First-principles data

According to PBE, Cd3In2SiO8 [Cm] (-2% biaxial strain in the (100) plane) has a ΔE vs. the undeformed cell of 5.626 meV atom⁻¹ and an average in-plane stress (tensile positive) of -3.216 GPa.
At the Stillinger-Weber (force field) level, Cd4SeSTe2 [Pm, monoclinic] (-1.2% (001) biaxial strain) shows a ΔE vs. the undeformed cell of 2.519 meV atom⁻¹ and an average in-plane stress (tensile positive) of -1.128 GPa.
At the PBEsol level, SnZnSeTe [Pm] (-3% biaxial strain in the (001) plane, other dimensions held) shows a ΔE vs. the undeformed cell of 12.92 meV atom⁻¹ and an average in-plane stress (tensile positive) of -2.252 GPa.
According to SevenNet-l3i5 (machine-learned potential), MgCdSSe [P3m1] (-2.4% biaxial strain in the (10-10) plane) has a ΔE vs. the undeformed cell of 6.602 meV atom⁻¹ and an average in-plane stress (tensile positive) of -1.655 GPa.
According to PET-OMAD-S (machine-learned potential), GeSi2N4 [Pm, monoclinic] (ε_[100] = +1%, uniaxial) has a ΔE vs. the undeformed cell of 0.929 meV atom⁻¹ and a σ (uniaxial, tension positive) of 2.641 GPa.
According to PBE+D3(BJ), PtS2 [P-3m1, trigonal] (+1.6% (0001) biaxial strain) has a ΔE vs. the undeformed cell of 6.759 meV atom⁻¹ and an average in-plane stress (tensile positive) of 3.895 GPa.
According to r2SCAN, Hf2NbN3 [I4/mmm] (+2.4% uniaxial strain along [001]) (remark: doubtful) has a ΔE vs. the undeformed cell of 9.588 meV atom⁻¹.
At the PET-OMat-S (machine-learned potential) level, a sheet of Hf6S10TeSe (biaxially strained in plane by +1%) shows a ΔE vs. the undeformed cell of 2.167 meV atom⁻¹ and a mean normal membrane stress (tension positive) of 0.870 N/m.
At the PBEsol level, Sc2TaVO8 [I-4, tetragonal] (-3% (001) biaxial strain) shows a ΔE vs. the undeformed cell of 25.94 meV atom⁻¹ and an average in-plane stress (tensile positive) of -13.64 GPa.
According to LDA, KTaO3 [Pm-3m, cubic] (ε_[110] = +3%, uniaxial) has a ΔE vs. the undeformed cell of 9.602 meV atom⁻¹ and a σ (uniaxial, tension positive) of 8.631 GPa.
According to PBE, SiO2 [Fd-3m, cubic] (ε_[001] = +3.6%, uniaxial) has a ΔE vs. the undeformed cell of 5.287 meV atom⁻¹ and a σ (uniaxial, tension positive) of 2.933 GPa.
At the PET-OMat-S (machine-learned potential) level, Mn3CuZn4 [Cmmm, orthorhombic] (+3.6% shear, axes [010] and [001]) shows a ΔE vs. the undeformed cell of 2.706 meV atom⁻¹ and a τ of 1.782 GPa.
At the PBEsol level, Pb2ZrTiO6 [P4mm] (+1.6% uniaxial strain along [100]) shows a ΔE vs. the undeformed cell of 1.900 meV atom⁻¹ and a σ (uniaxial, tension positive) of 2.949 GPa.
According to PET-MAD-S 1.6+D3(BJ) (machine-learned potential), Y2TaNbO8 [C222, orthorhombic] (ε_[001] = +2.4%, uniaxial) has a ΔE vs. the undeformed cell of 2.492 meV atom⁻¹ and a σ (uniaxial, tension positive) of 2.376 GPa.
At the PET-OMAD-S (machine-learned potential) level, In2Ga2P3As [Pmm2, orthorhombic] (ε_[100] = +1%, uniaxial) shows a ΔE vs. the undeformed cell of 0.659 meV atom⁻¹ and a σ (uniaxial, tension positive) of 0.906 GPa.
At the PET-OMAD-S (machine-learned potential) level, Ag2CuSn [P21/m, monoclinic] (biaxially strained by +4.5% in the (100) plane, cell otherwise fixed) shows a ΔE vs. the undeformed cell of 38.94 meV atom⁻¹ and an average in-plane stress (tensile positive) of 7.283 GPa.
According to GFN1-xTB (tight binding), WS2 [P63/mmc] (+4.5% uniaxial strain along [1-100]) has a ΔE vs. the undeformed cell of 18.82 meV atom⁻¹ and a σ (uniaxial, tension positive) of 7.530 GPa.
At the PBEsol level, In6WO12 [R-3, rhombohedral] (biaxially strained by +1.5% in the (0001) plane, cell otherwise fixed) shows a ΔE vs. the undeformed cell of 5.159 meV atom⁻¹ and an average in-plane stress (tensile positive) of 4.991 GPa.
At the MACE-MPA-0+D3(BJ) (machine-learned potential) level, Ga2AlP2N [P3m1, trigonal] (-0.5% (11-20) biaxial strain) shows a ΔE vs. the undeformed cell of 0.479 meV atom⁻¹ and an average in-plane stress (tensile positive) of -0.918 GPa.
At the MACE-MPA-0 (machine-learned potential) level, CdZn2O3 [Cmc21, orthorhombic] (+2% (001) biaxial strain) shows a ΔE vs. the undeformed cell of 5.393 meV atom⁻¹ and an average in-plane stress (tensile positive) of 3.089 GPa.
According to MACE-MPA-0+D3(BJ) (machine-learned potential), LaPb2NbO6 [Amm2] (+1.5% biaxial strain in the (001) plane) has a ΔE vs. the undeformed cell of 3.000 meV atom⁻¹ and an average in-plane stress (tensile positive) of 1.760 GPa.
According to GFN1-xTB (tight binding), Ti4VCN4 [R3m, rhombohedral] (+0.75% (0001) biaxial strain) has a ΔE vs. the undeformed cell of 1.695 meV atom⁻¹ and an average in-plane stress (tensile positive) of 3.377 GPa.
According to GFN1-xTB (tight binding), SiGe [P63/mmc] (-1.2% uniaxial strain along [11-20]) has a ΔE vs. the undeformed cell of 1.135 meV atom⁻¹ and a σ (uniaxial, tension positive) of -1.325 GPa.
According to CHGNet 0.3.0 (machine-learned potential), Ir2PdNiSi4 [Pm, monoclinic] (+3% shear, axes [100] and [010]) has a ΔE vs. the undeformed cell of -0.035 meV atom⁻¹ and a τ of 0.216 GPa.